First-principles data

## neutral N atom interacting with a neutral Nb atom in vacuum, lowest electronic state found, relative to the separate atoms
scalar-relativistic PBE0 results
remark: not checked against measurements
pair potential V(r) at r = 1 Å: 32.32 eV
pair potential V(r) at r = 1.1 Å: 15.39 eV
pair potential V(r) at r = 1.2 Å: 5.457 eV
pair potential V(r) at r = 1.3 Å: -0.346 eV
pair potential V(r) at r = 1.4 Å: -3.619 eV
pair potential V(r) at r = 1.5 Å: -5.274 eV

## neutral Ba atom interacting with a neutral Bi atom in vacuum, lowest electronic state found, relative to the separate atoms
scalar-relativistic PBE0 results
remark: not checked against measurements; lacks spin-orbit coupling, which matters here
pair potential V(r) at r = 1.2 Å: 180.0 eV
pair potential V(r) at r = 1.3 Å: 124.4 eV
pair potential V(r) at r = 1.4 Å: 87.16 eV
pair potential V(r) at r = 1.5 Å: 61.49 eV
pair potential V(r) at r = 1.6 Å: 43.28 eV
pair potential V(r) at r = 1.8 Å: 21.07 eV

## neutral Na atom interacting with a neutral Cs atom in vacuum, lowest electronic state found, relative to the separate atoms
scalar-relativistic CCSD(T) results
remark: not checked against measurements
pair potential V(r) at r = 1.2 Å: 52.89 eV
pair potential V(r) at r = 1.3 Å: 38.30 eV
pair potential V(r) at r = 1.4 Å: 28.01 eV
pair potential V(r) at r = 1.5 Å: 20.49 eV
pair potential V(r) at r = 1.6 Å: 14.93 eV
pair potential V(r) at r = 1.8 Å: 7.862 eV

## neutral Ga atom interacting with a neutral Hf atom in vacuum, lowest electronic state found, relative to the separate atoms
scalar-relativistic r2SCAN results
remark: not checked against measurements; lacks spin-orbit coupling, which matters here
pair potential V(r) at r = 1.6 Å: 11.47 eV
pair potential V(r) at r = 1.8 Å: 4.233 eV
pair potential V(r) at r = 2 Å: 0.911 eV
pair potential V(r) at r = 2.2 Å: -0.717 eV
pair potential V(r) at r = 2.4 Å: -1.504 eV

## neutral Cu atom interacting with a neutral I atom in vacuum, lowest electronic state found, relative to the separate atoms
scalar-relativistic LDA results
remark: not checked against measurements
pair potential V(r) at r = 0.7 Å: 712.0 eV
pair potential V(r) at r = 0.8 Å: 430.7 eV
pair potential V(r) at r = 0.9 Å: 258.9 eV
pair potential V(r) at r = 1 Å: 155.9 eV
pair potential V(r) at r = 1.1 Å: 94.95 eV
pair potential V(r) at r = 1.2 Å: 58.32 eV

## neutral Al atom interacting with a neutral Sr atom in vacuum, lowest electronic state found, relative to the separate atoms
scalar-relativistic r2SCAN results
remark: not checked against measurements
pair potential V(r) at r = 1.8 Å: 6.585 eV
pair potential V(r) at r = 2 Å: 3.294 eV
pair potential V(r) at r = 2.2 Å: 1.324 eV
pair potential V(r) at r = 2.4 Å: 0.177 eV
pair potential V(r) at r = 2.6 Å: -0.424 eV
pair potential V(r) at r = 2.8 Å: -0.659 eV

## an isolated pair of neutral As and Xe atoms, lowest electronic state found, relative to the separate atoms
scalar-relativistic Hartree-Fock results
remark: not checked against measurements
pair potential V(r) at r = 1.3 Å: 71.79 eV
pair potential V(r) at r = 1.4 Å: 50.66 eV
pair potential V(r) at r = 1.5 Å: 35.85 eV
pair potential V(r) at r = 1.6 Å: 25.46 eV
pair potential V(r) at r = 1.8 Å: 13.16 eV
pair potential V(r) at r = 2 Å: 7.268 eV

## neutral Sc atom interacting with a neutral Xe atom in vacuum, lowest electronic state found, relative to the separate atoms
scalar-relativistic MP2 results
remark: not checked against measurements
pair potential V(r) at r = 1.5 Å: 33.24 eV
pair potential V(r) at r = 1.6 Å: 23.98 eV
pair potential V(r) at r = 1.8 Å: 12.23 eV
pair potential V(r) at r = 2 Å: 6.421 eV
pair potential V(r) at r = 2.2 Å: 3.316 eV
pair potential V(r) at r = 2.4 Å: 1.746 eV

## an isolated pair of neutral C and La atoms, lowest electronic state found, relative to the separate atoms
scalar-relativistic MP2 results
remark: not checked against measurements; less sure, as one determinant describes the pair poorly
pair potential V(r) at r = 0.3 Å: 2556.7 eV
pair potential V(r) at r = 1.1 Å: 33.67 eV

## an isolated pair of neutral Na and Lu atoms, lowest electronic state found, relative to the separate atoms
scalar-relativistic MP2 results
remark: not checked against measurements
pair potential V(r) at r = 1.2 Å: 41.52 eV
pair potential V(r) at r = 1.3 Å: 28.60 eV
pair potential V(r) at r = 1.4 Å: 20.00 eV
pair potential V(r) at r = 1.5 Å: 14.33 eV
pair potential V(r) at r = 1.6 Å: 10.35 eV
pair potential V(r) at r = 1.8 Å: 5.675 eV

## an isolated pair of neutral Hg and Bi atoms, lowest electronic state found, relative to the separate atoms
scalar-relativistic MP2 results
remark: not checked against measurements
pair potential V(r) at r = 0.9 Å: 679.9 eV
pair potential V(r) at r = 1 Å: 431.5 eV
pair potential V(r) at r = 1.1 Å: 277.3 eV

## neutral Ne atom interacting with a neutral Bi atom in vacuum, lowest electronic state found, relative to the separate atoms
scalar-relativistic ωB97M-V results
remark: not checked against measurements
pair potential V(r) at r = 0.6 Å: 723.8 eV
pair potential V(r) at r = 0.7 Å: 430.7 eV
pair potential V(r) at r = 0.8 Å: 269.5 eV